First-principles data

Formula; Case; Functional; Remark; Common logarithm of the net per-site reaction rate in s⁻¹ at 250 °C, competition from other reactions ignored; Common logarithm of the net per-site reaction rate in s⁻¹ at 400 °C, competition from other reactions ignored; Common logarithm of the net per-site reaction rate in s⁻¹ at 550 °C, competition from other reactions ignored
amorphous SiO2 with 4.1 OH per nm²; "reaction O-H* + MoO2Cl2 → O-MoO2Cl* + HCl at a full inhibitor layer of (3-aminopropyl)triethoxysilane (bound by APTES + H* → SiC7H18NO2* + C2H6O; 1.4 per nm²), less one molecule per cell,, 1.45 nm² cell, gas at 10 Pa"; transition-state theory on ωB97M-V//r2SCAN+rVV10; "not checked against measurements; one patch of a glass that a learned potential made; the slab has a lower form; with estimated vibrations"; -1.1; -1.0; -1.0